Computed values

compound; symmetry; functional; remark; result
LaCo₄Ge₆; I4̄2m; r²SCAN; -; "Co–Ge nearest-neighbor distance 2.28 Å; La–Co nearest-neighbor distance 3.07 Å"
Mg2NiRhSb2; Ibam; r²SCAN; -; calculated band gap Eg 0.00 eV
CuAgZn₂; I4̄m2; r²SCAN; -; "energy width ΔE of the hyperbolic window 0.00 eV; average interband ε₂ between 800 and 2500 nm 22"
Mn₃Co; P4/mmm; r²SCAN; -; "mean Bader atomic volume of manganese 12.9 Å³; mean Bader atomic volume of cobalt 13.7 Å³"
La5Ir2Ag; I4/mcm; r²SCAN; -; "Fermi-level DOS projected onto La 5d orbitals (per eV per La atom) 1.15; Fermi-level DOS projected onto La 4f orbitals (per eV per La atom) 0.12; Fermi-level DOS projected onto Ir 5d orbitals (per eV per Ir atom) 0.23; Fermi-level DOS projected onto Ag 4d orbitals (per eV per Ag atom) 0.039"
Cu2Ag3In4; C2/m; r²SCAN; -; "reflectivity for light of wavelength 450 nm 69 %; reflectivity for light of wavelength 550 nm 73 %; reflectivity for light of wavelength 633 nm 75 %; reflectivity for light of wavelength 650 nm 75 %"
LiNbO3; P21/c; r²SCAN; -; me* 7.60 m0
Zn₃TeS₂; Cc; r²SCAN; -; stiffness coefficient c46 -11.5 GPa
Ba₅B₄TeO₁₄; P4/mnc; r²SCAN; -; "mean Bader atomic volume of barium 23.5 Å³; mean Bader atomic volume of boron 1.6 Å³; mean Bader atomic volume of tellurium 8.6 Å³; mean Bader atomic volume of oxygen 15.1 Å³"
Sr₂Pt₄In₃Ge; P4̄m2; r²SCAN; -; "mean net atomic charge of Sr from Bader analysis 1.46 e; mean net atomic charge of Pt from Bader analysis -1.20 e; mean net atomic charge of In from Bader analysis 0.57 e; mean net atomic charge of Ge from Bader analysis 0.16 e"
YIr₃Ge₂; P6/mmm; r²SCAN; -; "optical dielectric constant (real part, 633 nm) 1.4; optical dielectric constant (imaginary part, 633 nm) 22"
C8H12ClNO6; P-1; HSE06; -; calculated band gap Eg 5.03 eV
V₂O₅; P1̄; r2SCAN shifted to the HSE06 gap; -; "refractive index at 589 nm in a direction 29° from the a axis 2.08; refractive index (589 nm, 20° from c) 2.34; n(589 nm) at 41° from the b axis 2.58"
ZrRuIn5; P4/mmm; r²SCAN; -; "interband ε2 at 0.5 eV 43; interband ε2 at 0.75 eV 21; interband ε2 at 1 eV 17; interband ε2 at 1.25 eV 18; interband ε2 at 1.5 eV 20; interband ε2 at 2 eV 17"
SrSe; R3m; r2SCAN+rVV10; -; "mh* (ab plane) 2.4 m0; mh* along c 0.24 m0"
C₉H₃FMn₂O₆; C2/c; r2SCAN+rVV10 shifted to the HSE06 gap; -; "refractive index at 589 nm in a direction 13° from the a axis 1.57; index of refraction along b at a wavelength of 589 nm 1.87; refractive index (589 nm, 38° from c) 1.89"
ScPd2Au; Pmmn; r²SCAN; -; "optical dielectric constant (real part, 633 nm) 4.2; optical dielectric constant (imaginary part, 633 nm) 16"
Mg₂Pt₂Ga₃; C2/m; r²SCAN; metallic, and in good metals electrons carry most of the heat; "B/G 2.16; compressional wave velocity 4.41 km/s; vt 2.36 km/s; average acoustic velocity 2.63 km/s; characteristic Debye temperature Θ 305 K; theoretical minimum κL 0.77 W/mK"
Sc2RuPt; P4/mmm; r²SCAN; -; "Fermi-level DOS projected onto Sc 3d orbitals (per eV per Sc atom) 0.20; Fermi-level DOS projected onto Ru 4d orbitals (per eV per Ru atom) 0.13; Fermi-level DOS projected onto Pt 5d orbitals (per eV per Pt atom) 0.093"
LaMg₂N₂; P3̄m1; r²SCAN; -; ρλ along the worst axis 821 ×10⁻¹⁶ Ω m²
Ba₃CaF₈; I4/mmm; r²SCAN; -; "B/G 2.41; compressional wave velocity 4.71 km/s; vt 2.44 km/s; average acoustic velocity 2.73 km/s; characteristic Debye temperature Θ 309 K; theoretical minimum κL 0.77 W/mK"
MgIr₃P₂; C2/m; r²SCAN; -; "density of states at the Fermi level with spin-orbit coupling 0.25 per eV per atom; E_coh with spin-orbit coupling 5.14 eV/atom"
Mg₁₄SnSi; P6̄m2; r²SCAN; -; "unscreened Drude plasma frequency ħω_p 5.25 eV; minimum unscreened ħω_p over polarizations 5.07 eV; first (lowest) plasmon energy 11.82 eV; localized surface plasmon resonance quality factor −ε1/ε2 at 633 nm 1.7; opaque-surface solar absorptance α_sol 17 %; daylight transmittance of a 10 nm film 17 %"
Sc₃ZrRu₂; P4/mmm; r²SCAN; -; "optical dielectric constant (real part, 633 nm) -0.60; optical dielectric constant (imaginary part, 633 nm) 19"
Y₂Pt₄ZnGe₃; P4̄m2; r²SCAN; -; "Fermi-level DOS projected onto Y 4d orbitals (per eV per Y atom) 0.63; Fermi-level DOS projected onto Pt 5d orbitals (per eV per Pt atom) 0.38; Fermi-level DOS projected onto Zn 3d orbitals (per eV per Zn atom) 0.012; Fermi-level DOS projected onto Ge 4s orbitals (per eV per Ge atom) 0.029; Fermi-level DOS projected onto Ge 4p orbitals (per eV per Ge atom) 0.34"
Pd₃Cu₄Au; P4/mmm; r²SCAN; -; DOS at the Fermi level 0.25 per eV per atom
LaIr₄Si₂; P4₂/mnm; r²SCAN; -; "Ir–Si nearest-neighbor distance 2.49 Å; La–Si nearest-neighbor distance 2.96 Å"
Ta₂Ru₅B₂P; P4/mbm; r²SCAN; -; compression modulus 307 GPa
Ba₂Au₃Zn₄Al; P4̄m2; r²SCAN; -; "mean net atomic charge of Ba from Bader analysis 1.30 e; mean net atomic charge of Au from Bader analysis -1.04 e; mean net atomic charge of Zn from Bader analysis 0.01 e; mean net atomic charge of Al from Bader analysis 0.49 e"
HfZr₃As₄; P3m1; r²SCAN; -; "stiffness coefficient c11 187 GPa; stiffness coefficient c12 88.6 GPa; stiffness coefficient c13 96.9 GPa; stiffness coefficient c33 219 GPa; stiffness coefficient c44 116 GPa; stiffness coefficient c14 0.0 GPa"
MnIrZn2; I4/mmm; r²SCAN; -; "relative change in magnetic moment per unit volumetric strain, (dM/M)/(dV/V) 0.40; bulk modulus (K) 161 GPa"
MgCdBr4; R-3m; r2SCAN+rVV10; -; energy separation between the two highest valence bands 0.00 eV